Calculated properties

At the optB88-vdW//rev-vdW-DF2 level, the reaction Ru(CO)3* → Ru(CO)2* + CO* on Ru(0001) (remark: the same calculation in rev-vdW-DF2 missed its lab check; only an estimate, as no saddle converged) shows a barrier height from the adsorbed reactant to the transition state of 0.23 eV.
At the rev-vdW-DF2 level, loss of one O atom from adsorbed MoOBr2 to the surface, forming MoBr2* and O*, on Si-terminated MoSi2(112) in the tetragonal phase (remark: this method missed its lab check) shows a barrier height from the adsorbed reactant to the transition state of 0.28 eV.
According to rev-vdW-DF2, cyclo[CCCH2CH2CCHCH2CH]* → cyclo[CCCH2CHCCHCH2CH]* + H* on Ir(111) (remark: this method missed its lab check) has a barrier height from the adsorbed reactant to the transition state of 0.71 eV.
According to rev-vdW-DF2, SiH3N(CH3)2(ads) → SiH2N(CH3)2(ads) + H(ads) on CoSi(100) with mixed Co/Si termination (remark: this method missed its lab check; it probably has a faster way to split) has a barrier height from the adsorbed reactant to the transition state of 0.07 eV and an apparent activation barrier, referenced to the gas-phase reactant of -1.98 eV.
According to optB88-vdW//rev-vdW-DF2, Zn(C2H5)F* → ZnF* + C2H5* on Rh(111) (remark: the same calculation in rev-vdW-DF2 missed its lab check; the saddle is mainly another motion than the bond's breaking) has a barrier height from the adsorbed reactant to the transition state of 0.28 eV and an apparent activation barrier, referenced to the gas-phase reactant of -1.10 eV.
At the rev-vdW-DF2 level, the reaction CH2NC* → CHNC* + H* on Sc/Si-terminated ScSi(010) (axes c < a < b) (remark: this method missed its lab check) shows a barrier height from the adsorbed reactant to the transition state of 1.09 eV.
According to r2SCAN+rVV10//rev-vdW-DF2, Mo(CO)(NO)* → Mo(CO)* + NO* on Mo(110) (remark: the same calculation in rev-vdW-DF2 missed its lab check; the saddle has no imaginary mode on a rigid slab; an earlier saddle may be higher) has a barrier height from the adsorbed reactant to the transition state of 0.81 eV.
At the r2SCAN+rVV10//rev-vdW-DF2 level, SiIOCH3_ads → SiOCH3_ads + I_ads on silicon-terminated NbSi2(10-12) (remark: the same calculation in rev-vdW-DF2 missed its lab check; the surface itself rearranges) shows a barrier height from the adsorbed reactant to the transition state of 0.09 eV.
At the optB88-vdW//rev-vdW-DF2 level, the reaction Ti(CH3NCH2)(N(CH3)2)Cl2* → Ti(N(CH3)2)Cl2* + CH3NCH2* on N/Ti-terminated TiN(100) (remark: the same calculation in rev-vdW-DF2 missed its lab check) shows a barrier height from the adsorbed reactant to the transition state of 1.08 eV.
At the r2SCAN+rVV10//rev-vdW-DF2 level, the reaction SiBr2Cl* → SiBrCl* + Br* on Si-terminated ZrSi2(021) (axes c < a < b) (remark: the same calculation in rev-vdW-DF2 missed its lab check) shows a barrier height from the adsorbed reactant to the transition state of 0.28 eV.
According to RPBE//rev-vdW-DF2, Al(C2H5)Cl(ads) → Al(C2H5)(ads) + Cl(ads) on IrAl(110) with mixed Al/Ir termination has a barrier height from the adsorbed reactant to the transition state of 0.22 eV.
According to r2SCAN+rVV10//rev-vdW-DF2, bond scission in Mo(CO)2* to give Mo(CO)* and CO* on a β-Mo2N(001) slab terminated by Mo and N atoms (remark: the same calculation in rev-vdW-DF2 missed its lab check; the surface itself rearranges; the saddle has no imaginary mode on a rigid slab) has a barrier height from the adsorbed reactant to the transition state of 1.04 eV.
At the rev-vdW-DF2 level, the reaction Al(CH3CH(CH2)CH3)3* → Al(CH3CH(CH2)CH3)2* + CH3CH(CH2)CH3* on Al-terminated θ-CuAl2(001) precovered with 1.1 acac per nm² (1.83 nm² cell, acac: acetylacetonate) (remark: this method missed its lab check on clean surfaces' barriers; the surface itself rearranges; the barrier may be too high, as the path starts above the reactants' lowest state; the layer rearranges into a higher form than its reference, and a lower one may exist) shows a barrier height from the adsorbed reactant to the transition state of 0.52 eV.
According to rev-vdW-DF2, CCCCC(ads) → CCC(ads) + C2(ads) on C54-phase TiSi2(111) with Si termination (remark: this method missed its lab check; the surface itself rearranges; a much lower path may exist) has a barrier height from the adsorbed reactant to the transition state of 1.38 eV.
At the RPBE//rev-vdW-DF2 level, the PtSi(011) surface reaction cyclo[CH2CHCHCHCHCHCHCH]* → cyclo[CCH2CHCHCHCHCHCH]* + H* (silicon termination, unit cell with b < a < c) shows a barrier height from the adsorbed reactant to the transition state of 0.70 eV.
At the optB88-vdW//rev-vdW-DF2 level, the fragmentation of adsorbed SiH3SiHSiH3 into SiH3SiH and SiH3 adspecies on Si-terminated CoSi2(111) (remark: the same calculation in rev-vdW-DF2 missed its lab check; a bond is so stretched that an adsorbate may be little more than its pieces; the saddle has no imaginary mode on a rigid slab) shows a barrier height from the adsorbed reactant to the transition state of 0.12 eV.
According to r2SCAN+rVV10//rev-vdW-DF2, the fragmentation of Ti(CH3CH(CH2)CH3)F3 into TiF3 and CH3CH(CH2)CH3 (all adsorbed) on the aluminum-terminated (110) facet of Al3Ti (remark: the same calculation in rev-vdW-DF2 missed its lab check; the saddle has no imaginary mode on a rigid slab; the program warned about an electronic state) has a barrier height from the adsorbed reactant to the transition state of 0.86 eV.
At the RPBE//rev-vdW-DF2 level, CH3C(O)NC* → CH3* + CNCO* on Co(0001) shows a barrier height from the adsorbed reactant to the transition state of 2.34 eV.
At the RPBE//rev-vdW-DF2 level, C2H5(ads) → CH3CH(ads) + H(ads) on Ni-terminated δ-Ni2Si(100) (axes b < a < c) shows a barrier height from the adsorbed reactant to the transition state of 0.71 eV.
At the RPBE//rev-vdW-DF2 level, the reaction cyclo[CH2CH2CH2CH2CH]* → cyclo[CH2CH2CH2CHCH]* + H* on Al/Ni-terminated NiAl(110) shows a barrier height from the adsorbed reactant to the transition state of 0.62 eV.
At the RPBE//rev-vdW-DF2 level, PF3* dissociation to PF2* + F* on Si-terminated RhSi(011), a MnP-type structure indexed with b < a < c shows a barrier height from the adsorbed reactant to the transition state of 0.61 eV and an apparent activation barrier, referenced to the gas-phase reactant of 0.03 eV.
According to RPBE//rev-vdW-DF2, the reaction Al(CH2CHCH2)(C2H5)2* → Al(CH2CHCH2)(C2H5)* + C2H5* on Al/Co-terminated CoAl(110) (remark: a bond is so stretched that an adsorbate may be little more than its pieces; close to its periodic image, so may depend on the cell's size; the barrier may be far too high, as the path may not begin at the reactant's lowest pose; the path may not begin at the reactant's pose) has a barrier height from the adsorbed reactant to the transition state of 0.72 eV.
At the optB88-vdW//rev-vdW-DF2 level, the reaction Ta(NH)I* → Ta(HI)N* on N-terminated ε-TaN(10-11) (remark: the same calculation in rev-vdW-DF2 missed its lab check; only an estimate, as no saddle converged) shows a barrier height from the adsorbed reactant to the transition state of 2.62 eV.
According to rev-vdW-DF2, Al(C2H5)3F(ads) → Al(C2H5)3(ads) + F(ads) on RhAl(110) with mixed Al/Rh termination (remark: this method missed its lab check; a bond is so stretched that an adsorbate may be little more than its pieces; the top lies below the separated reactants or products) has a barrier height from the adsorbed reactant to the transition state of 0.47 eV.